Simulation summary

ωB97M-V/C-PCM//B3LYP-D4 gives Si–O bond cleavage in Si(OSiH₃)(OH)F-OSiH₃ (SiO₂ cluster model) by HF with HCl in aqueous solution (1 M pre-complexed etchant, +3 explicit H2O, associative route) (remark: this method missed its lab check; the change with temperature is unreliable) a log10 of the pseudo-first-order Eyring rate constant per bond in s⁻¹ at 80 °C and 1 mol/L preassociated etchant of 2.5.

LC-ωPBE-D3(BJ)/SMD//B3LYP-D4 gives the aqueous cleavage of the Si-N bond of Si(OH)2F-NHSiH3 (a cluster model of silicon nitride) by H3PO4 with H3O⁺ (3 further explicit waters, etchant at 1 mol/L, its parts already together, associative path) (remark: this method missed its lab check; the change with temperature is unreliable; ωB97M-V's Si-N barriers are far below those from measured etch rates) a log10 of the pseudo-first-order Eyring rate constant per bond in s⁻¹ at 80 °C and 1 mol/L preassociated etchant of 7.2 and a log10 of the pseudo-first-order Eyring rate constant per bond in s⁻¹ at 160 °C and 1 mol/L preassociated etchant of 6.3.

DLPNO-CCSD(T)/CBS//B3LYP-D4 plus ωB97M-V/SMD solvation gives OH⁻ cleavage of the Si–H bond of SiH(NH₂)₂–H in water, a hydrogen-rich nitride or polysilazane cluster model (explicit solvation by 3 further H2O, 1 mol dm⁻³ etchant, by an associative mechanism) (remark: this method missed its lab check; the change with temperature is unreliable) a decadic logarithm of the Eyring–Polanyi rate per bond in s⁻¹ at 80 °C with etchant at 1 mol dm⁻³ of 1.9.

LC-ωPBE-D3(BJ)/SMD//B3LYP-D4 predicts that the aqueous cleavage of the Si-O bond of SiF-O at a corner of the cube Si8O12, whose other corners bear H (a cluster model of SiO2) by HF (explicit solvation by 3 further H2O, 1 mol dm⁻³ etchant, by an associative mechanism) (remark: this method missed its lab check; the change with temperature is unreliable) has a decadic logarithm of the Eyring–Polanyi rate per bond in s⁻¹ at 80 °C with etchant at 1 mol dm⁻³ of 1.5.

ωB97M-V/C-PCM//B3LYP-D4 gives the aqueous cleavage of the Ge-O bond of Ge(GeH3)(OH)2-OGeH3 (a cluster model of germanium's native oxide) by water (3 further explicit waters, in pure water, associative path) (remark: this method missed its lab check; the change with temperature is unreliable) a log10 of the pseudo-first-order Eyring rate constant per bond in s⁻¹ at 80 °C in pure water of -1.6 and a log10 of the pseudo-first-order Eyring rate constant per bond in s⁻¹ at 160 °C in pure water of -0.8.

LC-ωPBE-D3(BJ)/SMD//B3LYP-D4 gives Si-Si bond breaking in SiHF-Si by H2O with H₃PO₄ assistance, edge site, ten-atom Si cage with H termination, (100)-face cluster model, aqueous (explicit solvation by 3 further H2O, 1 mol dm⁻³ etchant, by an associative mechanism) (remark: this method missed its lab check; the change with temperature is unreliable) a decadic logarithm of the Eyring–Polanyi rate per bond in s⁻¹ at 80 °C with etchant at 1 mol dm⁻³ of -4.1 and a decadic logarithm of the Eyring–Polanyi rate per bond in s⁻¹ at 160 °C with etchant at 1 mol dm⁻³ of -3.0.

PBE0-D3(BJ)/SMD//B3LYP-D4 gives Si-H bond scission in Si(SiH₃)F₂-H by HF₂⁻ and NH₄⁺ in aqueous solution (model of silicon) (1 M pre-complexed etchant, +3 explicit H2O, associative route) (remark: this method missed its lab check; the change with temperature is unreliable) a log10 of the pseudo-first-order Eyring rate constant per bond in s⁻¹ at 80 °C and 1 mol/L preassociated etchant of 5.9.

DLPNO-CCSD(T)/CBS//B3LYP-D4 plus ωB97M-V/SMD solvation predicts that F⁻-induced Si–O bond scission in the SiO₂ model cluster Si(OSiH₃)(OH)₂-OSiH₃ in water (1 explicit waters beyond the reactants, c(etchant) = 1 mol/L, associative) (remark: this method missed its lab check; the change with temperature is unreliable; with so few waters the barrier may be far off) has a decadic logarithm of the Eyring–Polanyi rate per bond in s⁻¹ at 80 °C with etchant at 1 mol dm⁻³ of 5.9.

PBE0-D3(BJ)/SMD//B3LYP-D4 gives the aqueous cleavage of the Si-H bond of SiH2(SiH3)-H (a cluster model of silicon) by OH⁻ with N(CH3)4⁺ (3 further explicit waters, etchant at 1 mol/L, its parts already together, associative path) (remark: this method missed its lab check; the change with temperature is unreliable) a log10 of the pseudo-first-order Eyring rate constant per bond in s⁻¹ at 80 °C and 1 mol/L preassociated etchant of 2.9.

PBE0-D3(BJ)/SMD//B3LYP-D4 gives Si–N bond cleavage by H2O, aided by H₂PO₄⁻(aq), in the Si(NH₂)₃-N(SiH₃)₂ cluster model of silicon nitride (explicit solvation by 3 further H2O, 1 mol dm⁻³ etchant, by an associative mechanism) (remark: this method missed its lab check; the change with temperature is unreliable; another of the molecules may react from a side branch more easily; a lower path may exist; ωB97M-V's Si-N barriers are far below those from measured etch rates) a decadic logarithm of the Eyring–Polanyi rate per bond in s⁻¹ at 80 °C with etchant at 1 mol dm⁻³ of 4.5 and a decadic logarithm of the Eyring–Polanyi rate per bond in s⁻¹ at 160 °C with etchant at 1 mol dm⁻³ of 4.3.

r2SCAN-D4/SMD//B3LYP-D4 predicts that Ge-H bond oxidation by H₂O₂ with F⁻ ions in aqueous solution, GeH(SiH₃)₂-H cluster model of SiGe (microsolvated by 3 additional waters, 1 M etchant with its components preassociated, oxidation in a single step) (remark: this method missed its lab check; the change with temperature is unreliable; B3LYP-D4 and ωB97M-V disagree, so the saddle may be misplaced; ωB97M-V's barriers for Ge and SiGe are far above those from measured etch rates) has a log10 of the pseudo-first-order Eyring rate constant per bond in s⁻¹ at 80 °C and 1 mol/L preassociated etchant of -2.1.

PBE0-D3(BJ)/SMD//B3LYP-D4 predicts that the aqueous cleavage of the Si-N bond of Si(NHSiH3)(NH2)2-NH2 (a cluster model of silicon nitride) by two HF (3 further explicit waters, etchant at 1 mol/L, its parts already together, associative path) (remark: this method missed its lab check; the change with temperature is unreliable; ωB97M-V's Si-N barriers are far below those from measured etch rates) has a log10 of the pseudo-first-order Eyring rate constant per bond in s⁻¹ at 80 °C and 1 mol/L preassociated etchant of 5.9.